Simulation summary

Calculations on a single W adatom on Ru(10-10) with r²SCAN+rVV10 (remark: this method missed its lab check on metal adatoms; the slab's magnetism may be an artefact) yield an adsorption energy from the free atom (negative if bound) of -6.993 eV.
With r²SCAN-D4//ωB97X-D3(BJ), we obtain for H-atom loss on electron ionization of gaseous RhHF$_{2}$ (products: RhF$_{2}$⁺ + H + 2 e⁻) (remark: not checked against measurements) a thermochemical threshold energy at 0 K of 12.90 eV.
With HSE06 on r²SCAN geometries, we obtain for a Zn atom (neighbours O at 1.94, 1.97 and 2.04 Å; H at 1.69 Å; nearest metal Zn at 2.92 Å; 1.69 Å from the defect) at interstitial H (charge -1; as H on metal; nearest metals Zn at 1.7 Å, Zn at 1.7 Å, Ga at 2.6 Å, Zn at 2.7 Å and Ga at 3.0 Å) in a-InGaZnO (In:Ga:Zn = 1:3:6) (remark: such values missed their lab check; a learned potential made the glass; usually not the lowest form at this charge) a quadrupole coupling C_Q of ⁶⁷Zn of -18.7 MHz and a field-gradient asymmetry η of 0.39.
With DFT (r2SCAN), we obtain for an O atom (bonded to 1 In, 1 Ga and 2 Zn; 3.62 Å from the defect) at interstitial H (charge +1; as a hydroxyl; nearest metals Zn at 2.5 Å, Zn at 2.5 Å, In at 2.7 Å, Zn at 2.7 Å and In at 3.0 Å) in a-InGaZnO (In:Ga:Zn = 2:1:3) (remark: such values missed their lab check; a learned potential made the glass) a quadrupole coupling C_Q of ¹⁷O of 2.32 MHz and a field-gradient asymmetry η of 0.48.
With PBEsol on HSE06 geometries, we obtain for the (Ge$_\text{Ga}$ + Vac$_\text{Ga}$) complex in alpha-GaN (charge +1, spin 3/2, about C1 symmetry, nucleus: N with 3 Ga at 1.92 to 1.94 Å, 3.6 Å from the atom with the most spin, mean of 2 alike) (remark: the ground state is unsure) an isotropic ¹⁴N hyperfine coupling a of 8.17 MHz, an axial ¹⁴N hyperfine coupling b (A∥ = a + 2b) of 10.2 MHz, a quadrupole coupling eQVzz/h of ¹⁴N of 2.75 MHz and a net spin on the atom (in its Voronoi cell) of 0.690 electrons.
With B3LYP-D4/C-PCM, we obtain for the aqueous cleavage of the Ge-O bond of Ge(OH)3-OGeH3 (a cluster model of GeO2) by HF2⁻ (3 further explicit waters, etchant at 1 mol/L, associative path) (remark: this method missed its lab check) a Gibbs energy rise at 25 °C (between the two points that set ωB97M-V's barrier) of 38.3 kJ/mol.
With LAK on r²SCAN geometries, we obtain for a Zn atom (neighbours O at 1.94, 1.95, 1.98 and 1.99 Å; nearest metal Ga at 3.03 Å; 4.55 Å from the defect) at an O vacancy (charge +1; the missing O was bonded to 1 Ga and 2 Zn; nearest metals Ga at 1.8 Å, Zn at 2.0 Å, Zn at 2.7 Å, Zn at 2.8 Å and Zn at 2.8 Å) in Ga-Zn-O in the amorphous phase (Ga:Zn at. ratio 1:5) (remark: a learned potential made the glass; this form is never the stable one in HSE06) a net s spin on the atom (in its PAW sphere) of 0.002 electrons, a net p spin on the atom (in its PAW sphere) of 0.001 electrons and a net d spin on the atom (in its PAW sphere) of 0.002 electrons.
With one-shot HSE06 on r²SCAN+rVV10 orbitals and geometries, we obtain for an M-phase (P21/c) ZrO$_{2}$ (011) film with 8 layers of metal ions and vacuum on both sides (Cl substituted for O at 2 Cl per O, 1 O replaced per 38 Å² on each face) (remark: this method missed its lab check; the k-mesh can miss a band edge) an ionisation energy (from the bulk band edge, mean of both faces) of 9.47 eV.
With r²SCAN+rVV10, we obtain for Ti(NMe2)4 adsorbed on a free monolayer of MoS2 (molecularly adsorbed at 0.72 per nm²) a shortest nonbonded distance from adsorbate H to surface S of 2.79 Å and a largest change in Ti-N bond length on adsorption of -0.016 Å.
Calculations on an O atom (bonded to 2 In, 1 Ga and 1 Zn; 3.99 Å from the defect) at interstitial H (charge +1; as a hydroxyl; nearest metals In at 2.5 Å, In at 2.7 Å, In at 2.7 Å, Ga at 2.7 Å and Ga at 2.8 Å) in amorphous InGaZnO$_{4}$ (a-InGaZnO$_{4}$) with DFT (r2SCAN) (remark: such values missed their lab check; a learned potential made the glass) yield a quadrupole coupling C_Q of ¹⁷O of -2.59 MHz and a field-gradient asymmetry η of 0.88.
Calculations on the reaction OH* + BuSH → SBu* + H2O (BuSH = butanethiol) on amorphous TiO$_{2}$ film surface with an areal OH density of 4.1/nm² (1.46 nm² of surface per supercell) with optB88-vdW//r²SCAN+rVV10 (remark: r2SCAN+rVV10 missed its lab check on barriers; one patch of a glass that a learned potential made) yield an activation barrier (from the adsorbed state) of 0.42 eV and a transition-state energy (relative to the separated reactants) of -0.81 eV.
Calculations on the C$_{2}$F$_{2}$ + F channel of gas-phase C$_{2}$F$_{3}$ dissociation (parent molecule: trifluorovinyl radical) with PBE0-D3(BJ)//ωB97X-D3(BJ) (remark: not checked against measurements) yield a bond dissociation energy at 0 K of 3.33 eV.